Calculated properties

Ba2MnZn2As2O2 (I4/mmm, no. 139), opposite spins on successive (101) layers by PBEsol → calculated density 6.404 g cm⁻³, mean NN distance 2.435 angstrom
Cu4Ga3Sn3 (P3m1, no. 156) by r2SCAN → atomic volume 17.9 Å3/atom
Fe3Co4Sn2 (P-3m1, no. 164), lattice fixed to that of Fe3Co4Ge2 by r2SCAN → magnetization M 1.50 μB/atom
GaAl3P4 (Pmm2, no. 25), biaxial ε_∥ = +0.75%, (100) plane by GW (G0W0 from r2SCAN) → computed direct band gap 2.447 eV
Au2AsSe (R-3m, no. 166) by r2SCAN → calculated density 11.47 g cm⁻³, mean NN distance 2.689 angstrom, lattice constant a 3.809 angstrom, c 18.94 angstrom, mean As-site bond distance (CN = 6) 2.671 angstrom
Mo2RhCo (P4/mmm, no. 123) by MACE-MPA-0 (machine-learned potential) → Voigt–Reuss–Hill shear modulus 124.0 GPa, E_VRH 321.2 GPa, elastic constant C11 465.1 GPa, elastic constant C12 156.1 GPa, elastic constant C13 181.4 GPa, elastic constant C33 387.6 GPa
zinc-blende SiGe (F-43m), -3.6% uniaxial strain along [001] by HSE06 → atomic volume 21.0 Å3/atom
Ba2ZrBiO6 (P21/c, no. 14) by r2SCAN (remark: doubtful) → computed E_gap 0.00 eV
Tl4Bi3Sb (I4/mmm) by MS-B86bl → density of states within about 0.2 eV of the Fermi energy 0.463 states/eV per atom
TaNb2 (Fd-3m, no. 227) by PBEsol → ΔE_f 0.12 eV/atom
Fe3Al (I4/mmm), -3% biaxial strain in the (001) plane by OFR2 → density of states within about 0.2 eV of the Fermi energy 0.744 states/eV per atom, degree of spin polarisation around E_F -57.03 %, largest local magnetic moment (spin contribution) 2.324 μ_B [experimental value: unstrained Fe3Al (D03, Fm-3m): ordered moment = 1.46 μB (for Fe, 298 K, A site, neutron diffraction)]
C16H24Cl2N2O4 (P-1, no. 2), biaxial ε_∥ = -1%, (001) plane by HSE06+D3 → computed E_gap 2.59 eV
Pt6Al (R-3) by PBEsol → density of states within about 0.2 eV of the Fermi energy 0.842 states/eV per atom
C17H22B10 (P-1, no. 2), pressurized to 0.5 GPa by HSE06+D3(BJ) (remark: doubtful: the cell isn't fully relaxed) → average electron effective mass 4.24 m0
Ag2MnTeO6 (R3, no. 146) by mBEEF (remark: doubtful) → hole effective mass (harmonic mean over directions) 2.233 m0
ZrPt5Ag2 (I4/mmm, no. 139) by MACE-MPA-0 (machine-learned potential) → lowest zone-center optical phonon frequency (negative if imaginary) 67.27 cm-1
Lu4Sc2CoO12 (P1, no. 1) by MACE-MPA-0 (machine-learned potential) → atomic volume 12.0 Å3/atom
NbV7B8 (C2) by r2SCAN → density of states within about 0.4 eV of the Fermi energy 0.340 states/eV per atom
Co2Pt3Ni3 (Cm, no. 8) by PET-OMat-S (machine-learned potential) (remark: without LO-TO splitting) → highest phonon wavenumber at q = 0 (without LO–TO splitting) 281 cm-1
CaCu3SiGe3O12 (R-3) by HSE06 → lattice constant a 10.10 angstrom, c 6.190 angstrom, calculated density 6.097 g cm⁻³, mean NN distance 1.899 angstrom
Sr6TaO8 (Fm-3m, no. 225), -3% biaxial (001) strain at constant perpendicular cell length by HSE06 → density of states within about 0.4 eV of the Fermi energy 0.287 states/eV per atom
PdCu2Te6 (P-31m, no. 162) by PBEsol+DMFT → long-time d-shell moment in the paramagnet (maximum over sites) 0.009 μ_B, max. d-shell μ_inst 0.811 μ_B, QP mass enhancement 1.005
Ir4Cd3Si (I4/mmm, no. 139) by HSE06 → ΔE_f -0.01 eV/atom
MgZn3Se2Te2 (P3m1, no. 156) by PET-OMat-S (machine-learned potential) → B_0 44 GPa
SnSi2O6 (C2, no. 5) by rigid-ion Morse (force field) → atomic volume 14.8 Å3/atom
La2Pt3ZnSn4 (P-4m2) by SevenNet-l3i5 (machine-learned potential) → ΔE_f -0.83 eV/atom
LaNiRhSn2 (P4/nmm) by PET-OMat-S (machine-learned potential) (remark: without LO-TO splitting) → highest phonon wavenumber at q = 0 (without LO–TO splitting) 224 cm-1
Be4HgTe5 (I-4m2, no. 119) by GFN1-xTB (tight binding) → lowest zone-center optical phonon frequency (negative if imaginary) 51.70 cm-1
La4CoPdN4 (Cmmm, no. 65) by SevenNet-0 (machine-learned potential) → atomic volume 17.9 Å3/atom
NaOsOBr4 (C2/m, no. 12) by r2SCAN+D3(BJ) → atomic volume 23.7 Å3/atom
Mn2CuGe (P4/mmm, no. 123), FM configuration by PBEsol → computed E_gap 0.00 eV
Ba2CoPtN (P4/mmm, no. 123), pressurized to 4 GPa by r2SCAN+rVV10 → magnetization M 0.00 μB/atom